At the DFT-PBE level, W substituting for Ta in ZrTaC2 (R-3m) (25% W) shows a density of states within about 0.4 eV of the Fermi level of 0.303 states/eV per atom.
At the optB88-vdW level, O substituting for N (site 3 of 3) in HfZr4N5 (R-3m) (6.67% O) shows a density of states within about 0.4 eV of the Fermi level of 0.339 states/eV per atom.
According to DFT-PBE, a neutral palladium-on-nickel antisite (next to 4 Ni and 8 Pd) in Ni<sub>3</sub>Pd<sub>2</sub> (#139) (25 atoms/cell) has a density of states within about 0.4 eV of the Fermi level of 1.486 states/eV per atom, a spin polarisation near the Fermi level of -60.23 %, a net spin moment of the cell of 12.89 μB and a largest spin moment on one atom of 0.777 μB.
At the vdW-DF-C09 level, a neutral nitrogen interstitial defect in NiNa<sub>5</sub>SO<sub>2</sub> (#123) (36 atoms/cell) (remark: doubtful) shows a density of states within about 0.4 eV of the Fermi level of 0.296 states/eV per atom and a spin polarisation near the Fermi level of -67.50 %.
At the DFT-r2SCAN level, Pt3Zn3Ge2 (Pm) shows a density of states within about 0.4 eV of the Fermi level of 0.310 states/eV per atom.
At the DFT-PBEsol level, a neutral Ge-on-Si antisite in Ni4GeSi (Pmn21) (24-atom cell) shows a density of states within about 0.4 eV of the Fermi level of 0.441 states/eV per atom.
At the DFT (LDA) level, a neutral Hf-on-Ti antisite in HfZrTiN3 (P3m1) (24-atom cell) shows a density of states within about 0.4 eV of the Fermi level of 0.329 states/eV per atom.
According to PBE+D3(BJ), a cadmium substitutional on indium in In<sub>2</sub>Hg (#139) (5.56% Cd doping) has a density of states within about 0.4 eV of the Fermi level of 0.388 states/eV per atom.
At the WC level, NbGe2 (P6222) shows a density of states within about 0.4 eV of the Fermi level of 0.357 states/eV per atom.
At the AM05 level, fcc Ru shows a density of states within about 0.4 eV of the Fermi level of 1.114 states/eV per atom.
At the DFT-PBE level, a neutral silicon-site vacancy (site 1 of 2) in MoHfSi<sub>2</sub>C<sub>4</sub> (#156) (32 atoms/cell) shows a density of states within about 0.4 eV of the Fermi level of 0.371 states/eV per atom.
According to DFT-r2SCAN, a silver substitutional on titanium (site 1 of 3) in Ti<sub>3</sub>TaSi<sub>4</sub> (#47) (1 out of 12) has a density of states within about 0.4 eV of the Fermi level of 0.524 states/eV per atom.
According to DFT-PBEsol, a neutral silicon-site vacancy (next to 4 Ge, 1 Si and 5 W) in W<sub>3</sub>Ge<sub>2</sub>Si<sub>4</sub> (#42) (27 atoms/cell) has a density of states within about 0.4 eV of the Fermi level of 0.343 states/eV per atom.
At the revPBE level, ZrCo<sub>2</sub>Si<sub>2</sub> (#69) shows a density of states within about 0.4 eV of the Fermi level of 0.623 states/eV per atom.
According to rev-vdW-DF2, a neutral tellurium-site vacancy in PtTe (#166) (28 atoms/cell) has a density of states within about 0.4 eV of the Fermi level of 0.502 states/eV per atom.
At the DFT (LDA) level, Sn<sub>2</sub>Si<sub>5</sub>C<sub>5</sub> (#8) shows a density of states within about 0.4 eV of the Fermi level of 0.192 states/eV per atom.